DFT results

Rb2NaMnO4 (P21/m), N at the O position (NO) (site 1 of 3), 1-in-16 replacement
functional: BEEF-vdW
total magnetic moment per cell: 6.999 μB
maximum local spin moment: 1.578 μB

K2HfPoO6 (Fm-3m), Ta at the Hf position (TaHf), 1-in-4 replacement
functional: r²SCAN+SOC
calculated largest Eg near the Fermi energy: 1.242 eV
calculated gap between the highest occupied and lowest unoccupied levels: 0.000 eV

Zn7S3Te4 (Imm2), neutral S vacancy (VS) (site 2 of 2), 28-atom simulation cell, with respect to the elemental phases
functional: WC
remark: doubtful: it includes the strain energy of another functional's geometry
formation enthalpy: 3.56 eV

W3S4Te2 (Cm), As at the Te position (AsTe) (site 1 of 2), 1-in-6 replacement
functional: r²SCAN+D3(BJ)
cell parameter a: 13.06 Å
lattice constant b: 3.287 Å
c: 10.02 Å
mean dopant-site bond length (CN = 3): 2.551 Å
relative change in volume per atom: -1.859 %

(11-20)-oriented Bi2SbTe surface (R-3m), film 11.5 angstroms in thickness
functional: DFT-HSE06
remark: doubtful: it includes the strain energy of another functional's geometry
surface energy σ: 0.20 J m⁻²

Cu3Ge (P63/mmc), (0001) surface, 12.5 Å film
functional: vdW-DF2
DOS within ~0.2 eV of EF: 0.295 states/eV per atom

GaAl4P2As3 (R3m), neutral As vacancy (site 3 of 3), 70-atom cell, from the pure elements
functional: DFT-HSE06
remark: doubtful: it includes the strain energy of another functional's geometry
formation enthalpy: 4.15 eV

BeZnTe2 (I-42d)
functional: DFT-PBEsol
effective mass of electrons: 0.34 m₀

(11-20)-oriented BeHgS2 surface (R3m), film 5.6 angstroms in thickness
functional: HSE12
electron affinity χ: 3.63 eV

ordered PbS0.6Se0.4 (I4/mmm)
functional: DFT-r2SCAN
calculated band gap: 0.63 eV

ordered GeS0.5Te0.5 (Pmc21), ultrathin sheet, layer count 1
functional: rSCAN
remark: doubtful
effective mass of electrons: 0.60 m₀

Ca2Pd6Ga (C2/m), (001) surface, 5.9 Å film
functional: DFT-r2SCAN
⟨dNN⟩: 2.589 Å
height difference between the highest and lowest nuclei in the film: 3.676 Å
smallest interatomic separation: 2.471 Å

NbGe2 (P6422)
functional: DFT-r2SCAN
cell parameter a: 4.980 Å
c: 6.775 Å
measured: a = 4.943 Å (CrSi2 type)

Ga2Sn2Bi (I4/mmm), neutral Ga vacancy, 25-atom cell
functional: DFT (LDA)
remark: doubtful: the cells may differ in a second way, such as a distortion that only some of them made, so their differences needn't come from the stated change
DOS within ~0.4 eV of EF: 0.464 states/eV per atom

Hf4TiC5, (100) film, about 7 Å thick ({310} on the underlying cubic axes), with B for the outermost C
functional: SOGGA
DOS within ~0.2 eV of EF: 0.243 states/eV per atom

tetragonal zircon BiVO4 (I41/amd), Ca substituting for Bi, 1 in 6
functional: DFT (LDA)
remark: doubtful: it includes the strain energy of another functional's geometry
substitutional energy: -3.16 eV

κ-Co3AlC (Pm-3m), Si at the Al position (SiAl), x_Si = 12.5%
functional: DFT-HSE06
DOS within ~0.4 eV of EF: 0.319 states/eV per atom

In3GaTeS3 (Pm)
functional: TM
remark: doubtful: it includes the strain energy of another functional's geometry
ΔHf: -0.46 eV atom⁻¹

IrGe4 (P3121), Mo substituting for Ge (site 1 of 3), 1 in 24
functional: MACE-MPA-0 (machine-learned potential)
substitutional energy: 1.04 eV

Ag3Ga2Al6 (R-3m)
functional: DFT-r2SCAN
remark: doubtful
DOS within ~0.4 eV of EF: 0.315 states/eV per atom

RhPCl2 (P3m1), ultrathin sheet, 3L
functional: rVV10
remark: doubtful
electron affinity χ: 6.88 eV

hexagonal WSi2 (P6222), Sr substituting for W, 1 in 9
functional: DFT-PBEsol
substitutional energy: 4.30 eV

Nb2WSi6 (C222), neutral W vacancy (VW), 36-atom simulation cell, with respect to the elemental phases
functional: DFT-r2SCAN
formation enthalpy: 3.15 eV

Sc3P2 (Pnma)
functional: MS-PBEl
DOS within ~0.4 eV of EF: 0.668 states/eV per atom

(11-20)-oriented PdSn surface (P63/mmc), film 6.1 angstroms in thickness
functional: EV93
WF: 3.92 eV

AuCu3Al2 (I41/amd)
functional: PET-OMat-S (machine-learned potential)
remark: without LO-TO splitting
highest optical phonon frequency at Γ: 308 cm^-1

PtAu3 (P4/mmm)
functional: PET-OMat-S (machine-learned potential)
volume per atom: 17.3 Å3/atom

Ti2Ge (I4/mmm), Sn at the Ge position (SnGe), 1-in-10 replacement
functional: DFT-r2SCAN
cell parameter a: 3.699 Å
c: 14.42 Å
mean dopant-site bond length (CN = 9): 2.793 Å
relative change in volume per atom: 1.773 %

ordered Pt2Al0.5Ga0.5 (Pmc21)
functional: DFT-r2SCAN
DOS within ~0.4 eV of EF: 0.375 states/eV per atom

PoBiBr (P3m1), sheet, 2 layers
functional: DFT (LDA)
remark: doubtful
electron affinity χ: 4.29 eV

Hg3Zn3S4Se2 (Pmm2)
functional: DFT-r2SCAN
cell parameter a: 4.015 Å
lattice constant b: 4.033 Å
c: 17.51 Å

RuRh4 (R-3m)
functional: PET-OMat-S (machine-learned potential)
ΔHf: 0.01 eV atom⁻¹